Computed values

formula	case	method	remark	core-electron binding energy shift ΔCEBE of O 1s from the O mean in the defect-free film [eV]
InGaZnO₄ (amorphous, low density, 5.24 g/cm³)	O atom (of a hydroxyl; neighbours Ga at 1.85 Å (which has 4 O), In at 2.15 Å (3 O); H at 0.998 Å; 1.0 Å from the defect) at interstitial H (charge -1; as a hydroxyl; nearest metals Ga at 2.5 Å, Zn at 2.5 Å, In at 2.7 Å, Zn at 3.0 Å and In at 3.1 Å)	HSE06 ΔSCF on r2SCAN geometries	a learned potential made the glass; it may ionize in a larger cell; metals trap two of the electrons, and in HSE06 such forms are almost never as stable as charge +1; includes a lasting rearrangement of the glass; without the cell's charged background, about 0.2 eV higher per unit of positive charge	0.72